Computed values

compound  space group  system  functional  remark  result
gas-phase dissociative electron attachment e⁻ + NbF5(PMe3) → NbF4(PMe3)⁻ + F  -  -  ωB97M-V//ωB97X-D3(BJ)  not checked against measurements  0 K thermochemical limit for the reaction 4.37 eV
tungstenite (S2W)  #194  V_W–C_S, 2H polytype, at the measured lattice, charge -2, C1 symmetry, local vibrational mode: the highest of 4  HSE06  -  harmonic vibrational frequency 817 cm-1
MgZn3Se4  P-43m  Al on Mg's site, an ordered alloy, with the pure elements as reservoirs  rev-vdW-DF2 with HSE06 band edges  not checked against measurements  defect formation energy E^f for a mid-gap Fermi level 0.48 eV; most stable charge state with the Fermi level at midgap 1 e
zinc blende SZn  #216  Be_i, minimum-energy geometry along the jump path  HSE06  not checked against measurements  V_rel (q = +2, E_F = VBM) 18.5 Å³; relaxation volume for q = +2, E_F at the CBM 38.8 Å³
β-Si3N4(0001) with 6.0 NH2/nm² and 6.0 NH/nm²  -  band of the antisymmetric C-H stretch of CH3 bonded to C (4 modes per cell) at the reacting site after the step Ru(dmbd)(CO)3 → Ru(dmbd)(CO)2* + CO (dmbd = 2,3-dimethylbutadiene), 1.5 nm² supercell  rev-vdW-DF2  the product may have lower forms  mean length of the bonds involved in the stretch 1.101 angstrom
bilayer of GaSe-type Ga2SSe (S-Ga-Ga-Se from the bottom) on PtSe2 sliding from AbC AccA to AbC BaaB stacking  -  registry given bottom first, anions in caps, strained to a shared lattice constant a  LDA  not checked against measurements  lattice const. 3.648 angstrom; Δ(V_vac,top − V_vac,bottom) -129.7 mV; switchable out-of-plane polarization P_2D (half the absolute change in dipole per area) 0.574 pC/m; interlayer sliding barrier for sliding away from AbC BaaB stacking 22.76 meV per unit cell; sliding barrier per area (out of AbC BaaB stacking) 1.975 meV/Å²; interlayer sliding barrier for sliding away from AbC AccA stacking 18.44 meV per unit cell
capacitor at V = 0 (film: wurtzite Al0.67Sc0.33N (0001), both electrodes: TiN (111) with Ti termination)  -  8 cation planes thick, ordered alloy with zigzag chains of the rarer cation, rock-salt TiN strained to fit the film, abrupt single-domain model, with 1/3 N removed and 1/3 O added for each outermost cation at its top interface, at the top electrode  RPBE on r²SCAN+rVV10 geometries  the same calculation in r2SCAN+rVV10 missed its lab check; the electrode is strained by up to 5.6%; includes any change in the interface's bonding  Δφ_Bn on switching P from pointing toward the electrode to pointing away from it -0.40 eV
bare InP(110)  -  F atom (in F3S, which has no bond to the surface; bonded to S; F-S 1.53 Å) of reacted SF6 (split into F3S (with no bond to the surface), 2 × F (on In) and F (on P)), coverage 0.68 per nm²  HSE06 ΔSCF on r²SCAN+rVV10 geometries  its lab check passed, but had no case like this; other products may be lower; less sure, as electrons probably drifted into a level that the hole pulls down; a charge-transfer final state, so the main line may lie higher  F 1s BE (vs. E_vac of the adsorbate-free surface, one-point calibration to experiment) 693.42 eV
RuSi  #221  under equibiaxial tensile strain in the (100) plane, relaxed along the normal  r2SCAN  -  through-thickness strain at 0.8% equibiaxial strain -0.4 %; through-thickness strain at 2% equibiaxial strain -1.0 %; through-thickness strain at 4% equibiaxial strain -1.8 %; through-thickness strain at 6% equibiaxial strain -2.5 %
Ti-site Fe dopant–oxygen vacancy complex at the 180° (100) domain wall in tetragonal BaTiO3  -  a and b fixed to the SrTiO3 lattice, charge state +1, defect pair at (0.5, 0.5, 0.5) and (0, 0.5, 0.5) in the nonpolar parent cell, wall area 65 Å² per pair, wall kept planar during motion  PBEsol on r²SCAN+rVV10 geometries  not checked against measurements  energy barrier for moving the defect-free domain wall over the same wall area 0.335 eV
adsorbate-free Cu(100)  -  band of the antisymmetric deformation of CH3 bonded to Si (mixed with the antisymmetric deformation of CH3 bonded to N; umbrella of CH3 bonded to N; 7 modes per cell) at the reacting site after the step SiMe3(NMe2) → SiMe3* + NMe2*, 1.0 nm² supercell  r²SCAN+rVV10  the product may have lower forms  portion of the band attributable to the stated motion 76 %
SiO2/Si0.75Ge0.25(001) strained to Si  -  Si dangling bond (backed by two Si and one Ge, a centre of the Pb family) near the interface, 0.9 Å into the Si0.75Ge0.25 from interface 1, total charge 0, reaction: Si-H + NH3 → Si-NH2 + H2  HISS + transition-state theory with a kT/h prefactor  one path at one site in one model; not checked against measurements  log10 of the ZPE-corrected forward rate constant in s⁻¹ at 125 °C -5.4; log10 of the ZPE-corrected forward rate constant in s⁻¹ at 400 °C 2.3; log10(k_rev/s⁻¹) with zero-point energy correction at 125 °C -5.7; log10(k_rev/s⁻¹) with zero-point energy correction at 400 °C 2.1
cubic diamond (C)  -  Mg_C–As_C, charge 0, spin 1/2, about C3v symmetry, nucleus: C with 4 C at 1.54 to 1.57 Å, 3.4 Å from the atom with the most spin, mean of 3 alike  HSE06  -  smallest-magnitude principal value of the ¹³C hyperfine tensor 9.54 MHz; principal ¹³C hyperfine coupling constant of intermediate magnitude 9.55 MHz; principal ¹³C hyperfine coupling constant of largest magnitude 11.5 MHz; core-polarization contribution to the ¹³C isotropic hyperfine coupling constant -0.28 MHz
the reaction H2* → 2 H* on Al/Ir-terminated IrAl(110) precovered with 11.7 H per nm²  -  1.02 nm² cell  optB88-vdW//rev-vdW-DF2  the same calculation in rev-vdW-DF2 missed its lab check on clean surfaces' barriers  activation energy from the adsorbed reactant 1.08 eV; activation barrier for the back reaction starting from separately adsorbed products 1.80 eV; transition-state level on the energy profile, with the gas-phase reactant as zero 1.01 eV
SiH3Cl* dissociation to SiH3* + Cl* on the Si-terminated (011) surface of MnP-type RhSi, axes ordered b < a < c, with a precoverage of 12.6 Si per nm²  -  1.58 nm² surface supercell  RPBE//rev-vdW-DF2  the search may have missed a lower arrangement of the layer; it binds differently on the clean surface; the clean surface's value is doubtful  coverage-induced shift of the transition-state energy from its clean-surface value, both relative to the gas phase 0.77 eV
adsorbate-free Al(111)  -  F atom (in F4W; bonded to W) of the adsorbed product of the step WF5* → WF4* + F* (earlier: WF6 dissociates at its bond to F), 0.91 nm⁻² coverage  r²SCAN ΔSCF on r²SCAN+rVV10 geometries  its lab check passed, but had no case like this; not fully relaxed in its magnetic state; may be in another magnetic state; the product may have lower forms  F 1s BE (vs. E_F, one-point calibration to experiment) 684.24 eV
cubic AsGa  -  V_As–B_Ga, charge +3, C3v symmetry, local vibrational mode: the 2nd highest of 2  PBEsol at r²SCAN's lattice  -  ω_harm (64-site cell, 1 k-point) 354 cm-1
3R-MoS2  #160  Sr_Mo  r²SCAN+rVV10 with HSE06 band edges  a further charge may be stable  most positive stable charge 0.00 e; lowest thermodynamically stable charge state -2 e
PbZr0.5Ti0.5O3(001) thin-film capacitor (polar tetragonal P4mm phase) with TiC(001) electrodes at zero bias (short circuit)  -  16 cation planes thick, ending in (Zr,Ti)O2 below and PbO above, ordered alloy, rock-salt TiC strained to fit the film, abrupt single-domain model, polarized away from the top interface, planes counted from the interface that the polarization points away from  r²SCAN+rVV10  not checked against measurements; the electrode is strained by up to 7.7%  out-of-plane polar offset Δz(cation–anion) at cation plane 7 0.40 angstrom; out-of-plane polar offset Δz(cation–anion) at cation plane 8 0.30 angstrom; out-of-plane polar offset Δz(cation–anion) at cation plane 9 0.40 angstrom; out-of-plane polar offset Δz(cation–anion) at cation plane 10 0.30 angstrom; out-of-plane polar offset Δz(cation–anion) at cation plane 11 0.40 angstrom; out-of-plane polar offset Δz(cation–anion) at cation plane 12 0.30 angstrom
Si(111) with a monolayer of H (one on each outermost Si atom)  -  etch step (*Si)3SiI + HI(g) → (*Si)2SiI2 + *SiH (HI breaking the Si-Si back bond), 1.15 nm² supercell  HSE06-D3(BJ)//r²SCAN+rVV10  not checked against measurements  ΔE_ads prior to reaction (< 0 when bound) -0.31 eV; reaction energy ΔE_r (product relative to isolated reactants) 0.59 eV
the reaction Hf(NH2)I* → HfI* + NH2* on Hf/N-terminated HfN(100)  -  -  RPBE//rev-vdW-DF2  -  activation energy from the adsorbed reactant 1.57 eV
bond scission in Ta(CH3O)5(NH2)* to give Ta(CH3O)5* and NH2* on the N-terminated ε-TaN(10-11) slab  -  -  harmonic transition-state theory on r²SCAN+rVV10//rev-vdW-DF2  the same calculation in rev-vdW-DF2 missed its lab check on barriers  log10(k_1/s⁻¹), forward step, T = 200 °C 10.0; log10(k_1/s⁻¹), forward step, T = 300 °C 10.5; log10(k_1/s⁻¹), forward step, T = 400 °C 10.9; 300 °C reverse rate constant per site at unit coverages, log10(k/s⁻¹) -9.4
mono-Cl-terminated Ge(100)-(2×1) (one Cl bonded to each dimer atom)  -  etch step Br(g) → Br (on the site's own Ge), with none of the surface's bonds parted (the first reaction of Br• near the Ge-Ge dimer bond of (*Ge)2(*GeCl)GeCl), surface unit cell of 1.28 nm²  r²SCAN+rVV10  without the halogen atom's spin-orbit coupling  zero-point energy contribution to the adsorption energy prior to reaction 0.01 eV
transfer of one H atom from adsorbed cyclo[CH(SiH2)CHCHCHCH] to the surface, giving cyclo[CH(SiH)CHCHCHCH]*, on the silicon-terminated (110) facet of Mo5Si3  -  -  RPBE//rev-vdW-DF2  not checked against measurements  ΔE of reaction with adsorbates at infinite separation -0.13 eV